| Compound | Symmetry | Case | Functional | Result |
|---|---|---|---|---|
| cubic zirconium mononitride | - | (1 1 0) surface, 9.6 Å film | DFT (PBEsol) | avg. NN distance rNN 2.202 Å; extent of the slab's atomic coordinates along the surface normal 7.895 Å; shortest interatomic distance 2.159 Å |
| beta-TaNO | P21/c | (001) surface, 7.6 Å film | DFT-LDA | avg. NN distance rNN 1.948 Å; extent of the slab's atomic coordinates along the surface normal 7.242 Å; shortest interatomic distance 1.902 Å |
| zirconium digermanide | Cmcm, #63 | (0 1 0) surface, 7.4 Å film | DFT (PBEsol) | avg. NN distance rNN 2.711 Å; extent of the slab's atomic coordinates along the surface normal 5.413 Å; shortest interatomic distance 2.674 Å |
| Zn3Mg2S5 | R3m, #160 | (11-20) surface, 7.7 Å film | DFT (PBEsol) | avg. NN distance rNN 2.302 Å; extent of the slab's atomic coordinates along the surface normal 6.342 Å; shortest interatomic distance 2.233 Å |
| TiGeSi | F222, #22 | (1 1 0) surface, 8.5 Å film | DFT (PBE) | avg. NN distance rNN 2.546 Å; extent of the slab's atomic coordinates along the surface normal 7.601 Å; shortest interatomic distance 2.502 Å |
| WSSe | P-3m1, #164 | two-dimensional structure, 4 layers | r²SCAN+D3(BJ) | avg. NN distance rNN 2.450 Å; vertical distance between the top and bottom atoms 22.30 Å; average interlayer spacing 6.339 Å |
| columbite-type stannic oxide | - | (1 0 0) surface, 9.6 Å film | DFT (PBE) | avg. NN distance rNN 2.040 Å; extent of the slab's atomic coordinates along the surface normal 9.394 Å; shortest interatomic distance 1.986 Å |
| 3R-niobium diselenide | - | two-dimensional structure, 1 layer | PBE+D3(BJ) | avg. NN distance rNN 2.601 Å; vertical distance between the top and bottom atoms 3.369 Å; length of lattice vector a 3.434 Å |